Relaxed structures from a DFT study of Au on Si's site near the interface of pseudomorphic Si0.75Ge0.25 on Si(001)

They can include metastable forms and reference structures, such as a clean host or a free molecule. Learned potentials proposed many of the starting structures, and made any amorphous part.

A periodic cell (AuGe60Si419, charge -1), relaxed in HSE06:
480
Lattice="12.174 12.174 0 -12.174 12.174 0 0 0 32.9198" pbc="T T T"
Si -0.612 1.856 0.69
Ge -1.832 5.474 0.713
Si 1.829 6.683 0.707
Si -6.707 7.926 0.702
Si 5.469 7.926 0.704
Ge -3.055 9.134 0.71
Ge 9.121 9.134 0.711
Ge 0.63 10.307 0.687
Si -7.908 11.567 0.71
Si 4.273 11.563 0.71
Si -4.26 12.774 0.682
Si 7.915 12.773 0.683
Si -0.609 14.03 0.689
Si -9.138 15.206 0.709
Si 3.039 15.205 0.708
Si -5.495 16.462 0.687
Si 6.678 16.462 0.686
Ge -1.83 17.648 0.713
Si 1.83 18.857 0.706
Ge 0.629 22.482 0.688
Ge 0.012 0.026 2.085
Si -1.207 3.632 2.105
Si 2.404 4.849 2.058
Si -6.07 6.11 2.05
Si 6.107 6.11 2.052
Si -2.425 7.309 2.119
Si 1.23 8.478 2.107
Si -7.324 9.74 2.079
Si 4.857 9.738 2.084
Si -3.706 10.98 2.082
Si 8.47 10.979 2.084
Ge 0.014 12.2 2.083
Si -8.516 13.39 2.077
Si 3.665 13.388 2.072
Ge -4.863 14.618 2.08
Ge 7.31 14.618 2.079
Si -1.202 15.806 2.104
Si 2.407 17.023 2.057
Si -2.421 19.483 2.119
Si 1.23 20.651 2.105
Ge 4.248 5.497 3.436
Si -4.267 6.71 3.434
Si -5.513 10.356 3.45
Ge 4.248 17.67 3.438
Si -4.262 18.885 3.435
Si -3.012 3.028 3.476
Si 0.601 4.275 3.459
Si -0.594 7.893 3.474
Si -9.136 9.135 3.463
Si 3.04 9.135 3.463
Si 6.67 10.353 3.459
Ge -1.869 11.569 3.491
Ge 10.304 11.568 3.495
Si -10.31 12.784 3.465
Si 1.872 12.782 3.457
Si -6.706 13.97 3.458
Si 5.471 13.97 3.459
Si -3.008 15.203 3.475
Si 0.606 16.45 3.459
Si -0.591 20.067 3.475
Si 3.61 7.32 4.838
Si -4.893 8.52 4.776
Si 7.296 8.517 4.787
Si -1.203 9.709 4.824
Si -9.709 10.973 4.821
Si 2.469 10.975 4.819
Si -6.088 12.175 4.834
Si 6.089 12.177 4.837
Si 3.608 19.494 4.84
Si -1.199 21.883 4.826
Ge 1.206 2.433 4.869
Ge -3.646 4.876 4.853
Si 0.002 6.077 4.854
Si -2.451 13.417 4.892
Si 9.716 13.416 4.895
Ge 1.221 14.604 4.86
Ge -7.306 15.799 4.876
Ge 4.87 15.798 4.878
Ge -3.638 17.053 4.852
Si 0.008 18.253 4.856
Si -1.795 5.464 6.249
Si 1.82 6.681 6.221
Ge -6.698 7.884 6.206
Ge 5.481 7.885 6.203
Ge -3.057 9.088 6.184
Ge 0.622 10.368 6.217
Si -7.915 11.615 6.196
Si 4.262 11.619 6.197
Si -4.289 12.815 6.216
Si 7.885 12.812 6.227
Si 1.823 18.859 6.23
Ge -3.037 21.254 6.201
Ge 0.62 22.543 6.224
Si -0.645 1.823 6.271
Si 3.028 3.048 6.284
Si -0.625 13.99 6.257
Si 3.032 15.222 6.289
Si -5.465 16.427 6.261
Si 6.707 16.421 6.27
Si -1.785 17.637 6.25
Si -0.003 0.029 7.647
Si -1.222 3.648 7.636
Si 2.426 4.877 7.619
Si -2.479 7.256 7.593
Si 1.206 8.498 7.575
Ge -7.294 9.789 7.601
Ge 4.882 9.79 7.596
Ge -3.637 10.979 7.612
Ge 8.539 10.973 7.621
Si 0.003 12.199 7.644
Si -8.52 13.395 7.615
Si 3.657 13.397 7.623
Si -4.868 14.611 7.612
Si 7.3 14.607 7.629
Si -1.19 15.814 7.616
Si 2.431 17.053 7.626
Si -6.093 18.225 7.621
Si 6.076 18.223 7.627
Si -2.448 19.422 7.616
Si 1.211 20.677 7.59
Si 0.605 4.268 8.992
Si 4.26 5.443 8.981
Si -4.276 6.647 8.975
Ge -0.656 7.936 8.961
Ge 3.007 9.143 8.995
Si 6.71 10.343 9.01
Si -5.465 10.36 9.005
Si -1.797 11.576 9.025
Si 10.376 11.575 9.033
Si -10.343 12.813 8.991
Si 1.836 12.799 8.994
Si -6.699 14.028 8.97
Si 5.474 14.016 8.993
Si -3.016 15.184 8.957
Si 9.123 15.201 9.002
Si 0.619 16.438 9.002
Si 4.261 17.616 8.995
Si -4.265 18.819 8.968
Ge -0.618 20.091 9.009
Ge 3.006 21.33 9.013
Si -0.033 6.097 10.322
Si -3.634 16.995 10.294
Si 1.265 2.467 10.36
Si -3.698 4.841 10.356
Ge 3.65 7.266 10.401
Ge -4.861 8.505 10.378
Ge 7.297 8.482 10.39
Si -1.225 9.763 10.41
Si -9.795 11.006 10.388
Si 2.375 10.979 10.378
Ge -6.057 12.21 10.38
Ge 6.11 12.183 10.394
Si -2.439 13.386 10.366
Si 9.734 13.387 10.379
Si 1.256 14.624 10.361
Si -7.302 15.815 10.368
Si 4.863 15.813 10.387
Si 0.033 18.249 10.388
Ge 3.662 19.446 10.414
Si -1.225 21.935 10.423
Ge -1.863 5.508 11.732
Si 1.724 6.721 11.702
Ge -0.583 13.973 11.748
Si -5.411 16.378 11.661
Ge -1.851 17.682 11.731
Ge -0.575 1.809 11.75
Si 3.038 3.129 11.764
Si 5.497 7.782 11.82
Si -6.677 7.886 11.804
Si 9.127 9.148 11.786
Si -3.038 9.158 11.782
Si 0.601 10.346 11.774
Ge 4.22 11.527 11.788
Ge -7.956 11.629 11.785
Si -4.216 12.797 11.792
Si 7.951 12.795 11.796
Si 3.047 15.213 11.767
Si 6.681 16.43 11.758
Si 1.814 18.845 11.799
Si 0.608 22.523 11.777
Si 2.427 5.012 13.056
Si -2.482 7.336 13.143
Si 1.227 8.525 13.12
Si -4.842 14.625 13.121
Si 7.322 14.626 13.13
Si -6.045 18.072 13.086
Si 1.242 20.701 13.128
Ge -1.202 3.674 13.189
Ge 4.865 9.632 13.208
Ge -7.296 9.738 13.187
Si -3.642 10.968 13.156
Si 8.521 10.96 13.162
Si 0.008 12.136 13.165
Si 3.611 13.389 13.152
Si -8.555 13.491 13.165
Ge -1.216 15.836 13.179
Si 2.452 17.031 13.152
Si 6.092 18.241 13.162
Si -2.489 19.499 13.151
Si 0.017 24.319 13.171
Si -3.08 3.079 14.537
Si 0.698 4.316 14.489
Au 4.26 5.482 14.517
Si -4.274 6.707 14.532
Ge -0.627 7.947 14.515
Si -1.821 11.556 14.523
Si 10.352 11.555 14.518
Si 1.828 12.729 14.527
Si -10.336 12.777 14.521
Ge 5.476 13.992 14.53
Si -3.079 15.247 14.542
Si 0.652 16.428 14.527
Si 4.263 17.651 14.531
Si -4.303 18.823 14.501
Ge -0.621 20.117 14.509
Si 3.001 9.022 14.592
Si 6.72 10.327 14.555
Si -5.442 10.377 14.56
Ge -6.69 14.092 14.562
Si 3.019 21.291 14.557
Ge 1.278 2.475 15.905
Si -3.671 4.889 15.911
Ge 0.01 6.076 15.94
Si -4.862 8.533 15.905
Si 7.27 8.47 15.892
Si -1.231 9.773 15.929
Si 2.431 10.91 15.899
Si -9.745 10.96 15.9
Si 6.085 12.133 15.923
Si -6.093 12.185 15.921
Ge -2.457 13.395 15.915
Ge 9.731 13.403 15.911
Ge 1.231 14.582 15.921
Si 4.869 15.849 15.922
Si -3.646 17.059 15.921
Ge 0.03 18.249 15.932
Si 3.662 19.475 15.906
Si -1.243 21.94 15.925
Si 3.531 7.203 16.007
Si -7.168 15.961 16.016
Si -0.585 1.854 17.296
Si -1.859 5.465 17.296
Si -6.689 7.927 17.267
Si 5.427 7.872 17.259
Si -3.046 9.131 17.284
Si 9.098 9.107 17.261
Si 0.602 10.36 17.286
Si 4.25 11.535 17.272
Si -7.922 11.575 17.271
Si -4.293 12.769 17.315
Si 7.884 12.764 17.299
Si -0.619 14.003 17.322
Si 3.076 15.221 17.303
Si -9.037 15.282 17.292
Si 6.691 16.447 17.28
Si -1.835 17.641 17.298
Si 1.873 18.88 17.31
Si 0.601 22.537 17.27
Si 1.776 6.731 17.408
Si -5.383 16.426 17.379
Si 0.006 0.013 18.642
Si -6.089 6.1 18.641
Si -2.441 7.306 18.649
Si -7.308 9.749 18.635
Si 4.865 9.713 18.637
Si 8.509 10.935 18.641
Si -8.508 13.413 18.638
Si 3.662 13.374 18.64
Si 7.296 14.61 18.641
Si -2.436 19.479 18.643
Si 1.224 20.713 18.64
Si -1.225 3.656 18.661
Si 2.436 4.874 18.685
Si 6.097 6.097 18.664
Si 1.172 8.564 18.707
Si -3.659 10.947 18.657
Si -0.003 12.174 18.66
Si -4.828 14.588 18.708
Si -1.22 15.829 18.669
Si 2.449 17.042 18.662
Si 0.603 4.26 20.024
Si 4.27 5.484 20.027
Si -4.267 6.702 20.008
Si -0.642 7.926 20.043
Si -9.128 9.142 20.005
Si 3.04 9.138 20.019
Si -5.487 10.346 20.012
Si 6.684 10.339 20.007
Si -1.831 11.561 20.018
Si 10.345 11.562 19.992
Si -10.338 12.794 20
Si 1.831 12.784 20.009
Si -6.69 14 20.022
Si 5.478 13.995 20.009
Si 9.122 15.212 20.009
Si 0.615 16.439 20.014
Si 4.27 17.658 20.015
Si -4.257 18.882 20.02
Si -0.605 20.091 19.997
Si -3.016 15.203 20.056
Si 1.213 2.432 21.374
Si -3.656 4.87 21.365
Si -0.004 6.091 21.378
Si 3.652 7.311 21.378
Si -4.878 8.523 21.375
Si 7.306 8.528 21.38
Si -1.24 9.746 21.397
Si -9.735 10.967 21.366
Si 2.438 10.963 21.378
Si -6.085 12.173 21.378
Si 6.088 12.17 21.368
Si -2.417 13.378 21.399
Si 9.734 13.383 21.363
Si 1.222 14.609 21.37
Si -7.302 15.827 21.38
Si 4.873 15.825 21.369
Si -3.651 17.048 21.378
Si 0.001 18.268 21.367
Si 3.65 19.486 21.367
Si -1.215 21.916 21.36
Si -0.615 1.82 22.727
Si 3.04 3.045 22.732
Si -1.831 5.478 22.731
Si 1.825 6.7 22.735
Si -6.701 7.915 22.733
Si 5.478 7.917 22.736
Si -3.062 9.136 22.749
Si 9.136 9.137 22.731
Si 0.607 10.35 22.734
Si -7.913 11.568 22.734
Si 4.263 11.571 22.735
Si -4.26 12.779 22.74
Si 7.913 12.778 22.73
Si -0.593 13.995 22.745
Si 3.046 15.221 22.73
Si -5.476 16.436 22.738
Si 6.697 16.434 22.73
Si -1.823 17.656 22.731
Si 1.826 18.875 22.728
Si 0.61 22.526 22.723
Si -1.221 3.65 24.088
Si 2.432 4.871 24.091
Si 6.087 6.089 24.093
Si -2.44 7.303 24.093
Si 1.215 8.524 24.094
Si -7.307 9.741 24.093
Si 4.871 9.743 24.093
Si -3.661 10.96 24.108
Si 8.524 10.958 24.094
Si 0.008 12.171 24.104
Si 12.171 12.173 24.09
Si -8.524 13.394 24.092
Si 3.654 13.396 24.092
Si -4.868 14.608 24.094
Si 7.306 14.606 24.088
Si -1.214 15.828 24.091
Si 2.434 17.047 24.087
Si 6.085 18.26 24.089
Si -2.432 19.482 24.09
Si 1.216 20.701 24.087
Si 0.605 4.262 25.449
Si 4.259 5.479 25.449
Si -9.134 9.134 25.449
Si -10.351 12.786 25.449
Si 5.48 14.001 25.45
Si 4.259 17.653 25.448
Si -4.258 18.87 25.45
Si -4.264 6.693 25.452
Si -0.612 7.914 25.452
Si 3.043 9.134 25.451
Si -5.487 10.349 25.46
Si 6.697 10.348 25.452
Si -1.826 11.567 25.458
Si 10.349 11.567 25.455
Si 1.832 12.785 25.458
Si -6.697 14.001 25.451
Si -3.041 15.216 25.451
Si 9.129 15.215 25.451
Si 0.61 16.439 25.451
Si -0.608 20.09 25.45
Si 1.216 2.438 26.81
Si -3.657 4.865 26.81
Si -0.004 6.087 26.811
Si 3.651 7.306 26.806
Si -4.871 8.52 26.811
Si 7.307 8.521 26.809
Si -1.218 9.739 26.814
Si -9.741 10.961 26.808
Si 2.439 10.959 26.813
Si -6.094 12.176 26.815
Si 6.086 12.174 26.81
Si -2.434 13.394 26.817
Si 9.739 13.393 26.815
Si 1.219 14.613 26.812
Si -7.306 15.827 26.808
Si 4.869 15.826 26.807
Si -3.654 17.041 26.81
Si -0.001 18.264 26.811
Si 3.65 19.48 26.805
Si -1.217 21.914 26.812
Si -0.608 1.831 28.173
Si 3.044 3.047 28.169
Si -1.831 5.474 28.169
Si 1.826 6.699 28.167
Si -6.698 7.91 28.164
Si 5.479 7.909 28.163
Si -3.046 9.133 28.172
Si 9.131 9.132 28.171
Si 0.611 10.349 28.169
Si -7.919 11.569 28.174
Si 4.262 11.566 28.174
Si -4.266 12.784 28.171
Si 7.91 12.783 28.17
Si -0.606 14.005 28.174
Si 3.047 15.22 28.17
Si -5.482 16.432 28.169
Si 6.691 16.432 28.171
Si -1.828 17.649 28.169
Si 1.827 18.873 28.168
Si 0.61 22.524 28.169
Si 0.004 0.003 29.527
Si -1.219 3.655 29.538
Si 2.436 4.874 29.527
Si 6.078 6.083 29.526
Si -2.442 7.3 29.525
Si 1.221 8.524 29.528
Si -7.303 9.736 29.521
Si 4.874 9.733 29.522
Si -3.654 10.96 29.532
Si 8.521 10.959 29.531
Si 0.006 12.176 29.528
Si -8.525 13.398 29.534
Si 3.653 13.395 29.532
Si -4.876 14.607 29.533
Si 7.298 14.605 29.532
Si -1.218 15.828 29.538
Si 2.437 17.048 29.526
Si 6.077 18.258 29.526
Si -2.44 19.474 29.524
Si 1.221 20.7 29.528
Si 0.615 4.266 30.89
Si 4.255 5.48 30.897
Si -4.273 6.696 30.881
Si -0.611 7.907 30.875
Si -9.121 9.126 30.887
Si 3.055 9.124 30.887
Si 6.692 10.348 30.886
Si -5.485 10.35 30.886
Si -1.823 11.574 30.884
Si 10.351 11.574 30.884
Si -10.349 12.786 30.892
Si 1.829 12.783 30.892
Si -6.701 14.003 30.9
Si 5.474 14.001 30.901
Si -3.05 15.214 30.891
Si 9.123 15.214 30.891
Si 0.617 16.439 30.889
Si 4.255 17.654 30.896
Si -4.272 18.869 30.881
Si -0.61 20.082 30.875
Si -3.681 4.867 32.235
Si 0.018 6.098 32.243
Si -4.902 8.515 32.238
Si 7.275 8.514 32.239
Si -1.222 9.735 32.216
Si -9.701 10.962 32.235
Si 2.476 10.96 32.236
Si -3.68 17.04 32.235
Si 0.02 18.272 32.242
Si -1.221 21.909 32.216
Si 1.218 2.439 32.252
Si 3.649 7.304 32.265
Si -6.09 12.172 32.255
Si 6.088 12.169 32.254
Si -2.431 13.393 32.256
Si 9.742 13.393 32.256
Si 1.221 14.612 32.251
Si -7.319 15.828 32.262
Si 4.856 15.828 32.261
Si 3.649 19.478 32.263

A periodic cell (AuGe60Si419, charge -2, net moment 1 μB), relaxed in HSE06:
480
Lattice="12.174 12.174 0 -12.174 12.174 0 0 0 32.9198" pbc="T T T"
Si -0.611 1.856 0.69
Ge -1.831 5.476 0.713
Si 1.83 6.684 0.708
Si -6.707 7.927 0.703
Si 5.469 7.926 0.705
Ge -3.054 9.135 0.712
Ge 9.12 9.134 0.712
Ge 0.63 10.307 0.689
Si -7.907 11.567 0.711
Si 4.272 11.563 0.711
Si -4.26 12.774 0.684
Si 7.914 12.773 0.683
Si -0.61 14.029 0.69
Si -9.137 15.206 0.71
Si 3.038 15.205 0.708
Si -5.495 16.462 0.688
Si 6.678 16.462 0.686
Ge -1.831 17.647 0.712
Si 1.83 18.857 0.706
Ge 0.629 22.482 0.688
Ge 0.013 0.026 2.086
Si -1.204 3.634 2.104
Si 2.405 4.85 2.06
Si -6.07 6.11 2.051
Si 6.106 6.11 2.054
Si -2.424 7.31 2.12
Si 1.231 8.478 2.109
Si -7.322 9.74 2.081
Si 4.856 9.738 2.086
Si -3.705 10.98 2.085
Si 8.469 10.979 2.085
Ge 0.013 12.2 2.085
Si -8.515 13.39 2.079
Si 3.664 13.388 2.074
Ge -4.864 14.618 2.083
Ge 7.309 14.618 2.079
Si -1.203 15.806 2.105
Si 2.407 17.023 2.058
Si -2.423 19.481 2.118
Si 1.231 20.651 2.105
Ge 4.248 5.497 3.44
Si -4.266 6.711 3.435
Ge 4.248 17.67 3.439
Si -4.263 18.884 3.437
Si -3.01 3.031 3.473
Si 0.602 4.276 3.461
Si -0.593 7.893 3.477
Si -9.136 9.136 3.464
Si 3.04 9.135 3.467
Si -5.511 10.356 3.453
Si 6.669 10.352 3.461
Ge -1.869 11.568 3.497
Ge 10.304 11.569 3.496
Si -10.309 12.785 3.468
Si 1.871 12.781 3.46
Si -6.706 13.971 3.462
Si 5.469 13.969 3.46
Si -3.008 15.203 3.478
Si 0.606 16.449 3.459
Si -0.592 20.065 3.472
Si 3.61 7.32 4.843
Si -4.89 8.521 4.779
Si 7.294 8.516 4.79
Si -1.201 9.709 4.829
Si -9.707 10.974 4.823
Si 2.468 10.975 4.822
Si -6.086 12.176 4.837
Si 6.088 12.176 4.839
Si 3.609 19.495 4.841
Si -1.201 21.878 4.822
Ge 1.209 2.435 4.872
Ge -3.644 4.878 4.853
Si 0.004 6.077 4.858
Si -2.453 13.418 4.896
Si 9.718 13.421 4.891
Ge 1.219 14.604 4.862
Ge -7.305 15.799 4.881
Ge 4.87 15.798 4.879
Ge -3.64 17.053 4.856
Si 0.007 18.252 4.856
Si 1.821 6.68 6.228
Ge -6.697 7.886 6.207
Ge 5.48 7.883 6.209
Ge -3.054 9.086 6.191
Ge 0.623 10.366 6.225
Si -7.913 11.619 6.201
Si 4.261 11.615 6.202
Si -4.289 12.817 6.224
Si 7.887 12.819 6.221
Si 1.823 18.858 6.229
Ge -3.037 21.253 6.202
Ge 0.617 22.537 6.218
Si -0.645 1.824 6.271
Si 3.029 3.05 6.29
Si -1.794 5.464 6.252
Si -0.627 13.992 6.263
Si 3.032 15.221 6.29
Si -5.465 16.428 6.268
Si 6.707 16.423 6.269
Si -1.785 17.638 6.252
Si -0.005 0.022 7.638
Si -1.219 3.649 7.639
Si 2.428 4.878 7.629
Si -2.473 7.255 7.6
Si 1.209 8.496 7.586
Ge -7.292 9.79 7.604
Ge 4.878 9.787 7.604
Ge -3.635 10.979 7.617
Ge 8.541 10.981 7.61
Si 0.002 12.2 7.648
Si -8.516 13.398 7.622
Si 3.656 13.395 7.625
Si -4.87 14.613 7.622
Si 7.301 14.609 7.628
Si -1.196 15.815 7.622
Si 2.43 17.051 7.626
Si -6.095 18.225 7.632
Si 6.077 18.225 7.627
Si -2.451 19.421 7.619
Si 1.21 20.674 7.588
Si 0.606 4.265 9
Si 4.26 5.443 8.997
Si -4.275 6.647 8.976
Ge -0.648 7.926 8.975
Ge 3.009 9.128 9.014
Si -5.464 10.362 9.01
Si 6.717 10.355 8.998
Si -1.796 11.575 9.032
Si 10.376 11.576 9.028
Si -10.349 12.802 8.979
Si 1.836 12.797 8.998
Si -6.701 14.04 8.986
Si 5.475 14.019 8.991
Si -3.022 15.193 8.969
Si 9.123 15.202 9.002
Si 0.618 16.439 9.004
Si 4.261 17.616 8.993
Si -4.265 18.822 8.975
Ge -0.619 20.09 9.009
Ge 3.006 21.326 9.012
Si 1.259 2.447 10.348
Si -0.009 6.094 10.346
Si -3.656 16.997 10.314
Si -3.695 4.842 10.358
Ge 3.657 7.257 10.432
Ge -4.857 8.505 10.38
Ge 7.303 8.503 10.377
Si -1.219 9.76 10.415
Si -9.793 11.002 10.383
Si 2.375 10.976 10.382
Ge -6.056 12.212 10.385
Ge 6.109 12.187 10.39
Si -2.443 13.388 10.37
Si 9.732 13.385 10.376
Si 1.253 14.624 10.362
Si -7.307 15.823 10.396
Si 4.862 15.814 10.386
Si 0.03 18.248 10.39
Ge 3.663 19.444 10.413
Si -1.222 21.938 10.42
Ge -0.581 1.806 11.748
Ge -1.858 5.502 11.735
Si -5.435 16.427 11.707
Ge -1.856 17.687 11.734
Si 3.014 3.1 11.758
Si 1.752 6.669 11.752
Si 5.525 7.808 11.816
Si -6.674 7.881 11.804
Si -3.034 9.159 11.786
Si 9.134 9.154 11.781
Si 0.609 10.331 11.783
Ge 4.221 11.535 11.787
Ge -7.956 11.618 11.784
Si -4.221 12.81 11.8
Si 7.948 12.795 11.794
Ge -0.585 13.971 11.752
Si 3.044 15.218 11.766
Si 6.681 16.428 11.756
Si 1.814 18.847 11.798
Si 0.611 22.524 11.774
Si 2.423 4.925 13.101
Si -2.475 7.334 13.144
Si 1.248 8.508 13.128
Si -4.86 14.64 13.127
Si 7.305 14.619 13.13
Si -6.042 18.153 13.129
Si 1.257 20.707 13.127
Ge -1.233 3.657 13.194
Ge 4.869 9.646 13.204
Ge -7.287 9.732 13.186
Si -3.642 10.972 13.156
Si 8.523 10.962 13.161
Si 0.008 12.13 13.165
Si 3.601 13.394 13.15
Si -8.558 13.474 13.161
Ge -1.223 15.837 13.181
Si 2.449 17.034 13.153
Si 6.095 18.237 13.162
Si -2.464 19.515 13.154
Si 0.016 24.317 13.17
Si 0.664 4.281 14.477
Au 4.258 5.486 14.501
Si -4.267 6.699 14.531
Ge -0.615 7.94 14.516
Si -1.821 11.555 14.525
Si 10.353 11.556 14.517
Si 1.82 12.741 14.529
Si -10.338 12.77 14.521
Ge 5.463 13.99 14.53
Si 9.07 15.24 14.537
Si -3.09 15.253 14.543
Si 0.646 16.436 14.527
Si 4.263 17.651 14.531
Si -4.273 18.855 14.492
Ge -0.602 20.131 14.507
Si 3.015 9.044 14.6
Si 6.723 10.334 14.555
Si -5.435 10.365 14.562
Ge -6.701 14.07 14.567
Si 3.03 21.291 14.556
Ge 1.262 2.461 15.908
Si -3.665 4.884 15.912
Ge 0.033 6.064 15.931
Si -4.857 8.522 15.904
Si 7.285 8.484 15.896
Si -1.227 9.769 15.926
Si 2.43 10.925 15.894
Si -9.741 10.956 15.901
Si 6.082 12.136 15.924
Si -6.09 12.169 15.915
Ge -2.461 13.398 15.912
Ge 9.724 13.398 15.913
Ge 1.226 14.593 15.92
Si 4.869 15.85 15.923
Si -3.667 17.069 15.913
Ge 0.022 18.254 15.932
Si 3.661 19.473 15.907
Si -1.236 21.945 15.927
Si 3.606 7.232 15.974
Si -7.244 15.935 15.979
Si -0.593 1.845 17.299
Si -1.844 5.466 17.288
Si -6.688 7.922 17.266
Si 5.441 7.907 17.268
Si -3.042 9.129 17.282
Si 9.107 9.116 17.264
Si 0.607 10.357 17.283
Si 4.248 11.54 17.273
Si -7.92 11.569 17.272
Si -4.298 12.771 17.311
Si 7.88 12.764 17.302
Si -0.622 14.004 17.319
Si -9.051 15.249 17.299
Si 3.075 15.225 17.303
Si -5.438 16.425 17.331
Si 6.694 16.448 17.28
Si -1.851 17.64 17.292
Si 1.868 18.879 17.309
Si 0.605 22.538 17.273
Si 1.83 6.733 17.361
Si 0.003 0.009 18.648
Si -6.089 6.098 18.642
Si 6.092 6.099 18.643
Si -2.435 7.303 18.644
Si -7.308 9.744 18.634
Si 4.877 9.73 18.648
Si 8.51 10.938 18.647
Si -8.519 13.397 18.647
Si 3.662 13.378 18.64
Si 7.296 14.611 18.642
Si -2.439 19.48 18.641
Si 1.222 20.711 18.641
Si -1.223 3.655 18.658
Si 2.441 4.873 18.664
Si 1.187 8.545 18.683
Si -3.659 10.948 18.652
Si -0.002 12.172 18.654
Si -4.844 14.606 18.683
Si -1.225 15.831 18.665
Si 2.447 17.044 18.662
Si 0.611 4.264 20.013
Si 4.27 5.484 20.013
Si -4.263 6.702 20.005
Si -0.63 7.925 20.03
Si -9.129 9.139 20.006
Si 3.042 9.138 20.01
Si -5.486 10.345 20.009
Si 6.688 10.351 20.018
Si -1.83 11.561 20.014
Si 10.344 11.561 19.997
Si -10.342 12.783 20.01
Si 1.83 12.784 20.006
Si -6.692 14 20.013
Si 5.478 13.998 20.01
Si -3.029 15.205 20.042
Si 9.124 15.213 20.008
Si 0.61 16.439 20.011
Si 4.269 17.658 20.016
Si -4.265 18.878 20.009
Si -0.607 20.089 19.996
Si 1.215 2.434 21.369
Si -3.655 4.871 21.364
Si -0.002 6.09 21.371
Si 3.652 7.309 21.369
Si -4.875 8.523 21.372
Si 7.304 8.525 21.375
Si -1.235 9.743 21.388
Si -9.739 10.959 21.373
Si 2.438 10.96 21.372
Si -6.086 12.175 21.371
Si 6.093 12.179 21.376
Si -2.422 13.381 21.389
Si 9.735 13.386 21.365
Si 1.22 14.609 21.367
Si -7.303 15.829 21.37
Si 4.873 15.826 21.37
Si -3.653 17.048 21.371
Si 0 18.267 21.366
Si 3.65 19.485 21.368
Si -1.217 21.913 21.362
Si -0.611 1.824 22.726
Si 3.042 3.047 22.727
Si -1.828 5.479 22.727
Si 1.826 6.7 22.729
Si -6.699 7.915 22.732
Si 5.476 7.916 22.731
Si -3.057 9.136 22.743
Si 9.132 9.133 22.729
Si 0.607 10.35 22.73
Si -7.913 11.568 22.731
Si 4.262 11.571 22.732
Si -4.26 12.779 22.735
Si 7.916 12.784 22.735
Si -0.597 13.995 22.739
Si 3.044 15.221 22.728
Si -5.478 16.435 22.731
Si 6.698 16.435 22.73
Si -1.826 17.655 22.728
Si 1.824 18.874 22.728
Si 0.607 22.521 22.728
Si -1.22 3.651 24.087
Si 2.433 4.872 24.087
Si -6.089 6.087 24.089
Si 6.086 6.088 24.089
Si -2.438 7.303 24.09
Si 1.216 8.524 24.089
Si -7.306 9.742 24.091
Si 4.87 9.742 24.089
Si -3.659 10.959 24.103
Si 8.524 10.957 24.093
Si 0.006 12.172 24.099
Si 12.171 12.174 24.088
Si -8.524 13.395 24.088
Si 3.653 13.396 24.09
Si -4.869 14.609 24.09
Si 7.308 14.611 24.092
Si -1.216 15.827 24.088
Si 2.433 17.046 24.087
Si -2.434 19.48 24.089
Si 1.214 20.697 24.09
Si 0.607 4.263 25.447
Si 4.259 5.479 25.447
Si -0.611 7.915 25.449
Si -9.133 9.134 25.448
Si 3.043 9.134 25.447
Si 6.696 10.348 25.45
Si -10.35 12.786 25.447
Si -6.697 14.001 25.448
Si 5.48 14.001 25.448
Si -3.043 15.216 25.449
Si 0.609 16.438 25.45
Si 4.259 17.653 25.447
Si -4.26 18.869 25.448
Si -3.042 3.044 25.452
Si -4.262 6.694 25.451
Si -5.485 10.349 25.457
Si -1.826 11.567 25.455
Si 10.348 11.567 25.453
Si 1.83 12.785 25.455
Si -0.61 20.087 25.452
Si 1.216 2.439 26.808
Si -3.655 4.867 26.811
Si -0.003 6.088 26.809
Si 3.651 7.306 26.804
Si -4.87 8.52 26.81
Si 7.306 8.521 26.807
Si -1.218 9.74 26.812
Si -9.741 10.961 26.807
Si 2.438 10.959 26.811
Si -6.093 12.176 26.812
Si 6.086 12.174 26.809
Si -2.435 13.394 26.814
Si 9.739 13.393 26.814
Si 1.218 14.613 26.811
Si -7.306 15.826 26.806
Si 4.869 15.826 26.807
Si -3.655 17.041 26.808
Si -0.002 18.262 26.812
Si 3.65 19.48 26.804
Si -1.217 21.914 26.811
Si -0.607 1.831 28.172
Si 3.044 3.047 28.168
Si -1.829 5.476 28.169
Si 1.827 6.699 28.166
Si -6.697 7.91 28.164
Si 5.478 7.909 28.162
Si -3.045 9.133 28.171
Si 9.13 9.132 28.17
Si 0.611 10.35 28.168
Si -7.919 11.569 28.172
Si 4.261 11.566 28.172
Si -4.266 12.783 28.169
Si 7.909 12.783 28.17
Si -0.607 14.005 28.173
Si 3.046 15.22 28.169
Si -5.482 16.432 28.169
Si 6.691 16.432 28.17
Si -1.83 17.648 28.169
Si 1.827 18.873 28.167
Si 0.61 22.524 28.168
Si 0.004 0.003 29.527
Si -1.218 3.655 29.537
Si 2.436 4.874 29.526
Si 6.078 6.083 29.526
Si -2.441 7.301 29.525
Si 1.222 8.525 29.527
Si -7.303 9.736 29.52
Si 4.874 9.734 29.521
Si -3.654 10.96 29.531
Si 8.521 10.959 29.53
Si 0.005 12.176 29.527
Si -8.524 13.397 29.533
Si 3.653 13.395 29.532
Si -4.877 14.606 29.532
Si 7.298 14.606 29.532
Si -1.218 15.828 29.538
Si 2.437 17.048 29.526
Si 6.078 18.258 29.526
Si -2.441 19.474 29.524
Si 1.221 20.7 29.527
Si 0.616 4.266 30.89
Si 4.255 5.48 30.897
Si -4.273 6.697 30.881
Si -0.61 7.909 30.875
Si -9.121 9.126 30.887
Si 3.055 9.125 30.887
Si 6.692 10.348 30.886
Si -5.485 10.35 30.886
Si -1.823 11.574 30.884
Si 10.351 11.574 30.883
Si -10.348 12.786 30.892
Si 1.829 12.783 30.892
Si -6.701 14.002 30.9
Si 5.474 14.001 30.9
Si -3.051 15.213 30.891
Si 9.124 15.214 30.891
Si 0.616 16.439 30.89
Si 4.255 17.654 30.896
Si -4.272 18.869 30.881
Si -0.611 20.082 30.875
Si -3.681 4.867 32.235
Si 0.02 6.099 32.243
Si -4.901 8.515 32.239
Si 7.274 8.514 32.239
Si -1.221 9.735 32.217
Si -9.701 10.962 32.236
Si 2.476 10.96 32.237
Si -3.681 17.039 32.235
Si 0.019 18.271 32.243
Si -1.221 21.909 32.217
Si 1.219 2.439 32.253
Si 3.649 7.304 32.265
Si -6.089 12.172 32.256
Si 6.087 12.169 32.254
Si -2.432 13.393 32.257
Si 9.742 13.393 32.257
Si 1.22 14.612 32.252
Si -7.319 15.828 32.263
Si 4.856 15.828 32.261
Si 3.649 19.478 32.263
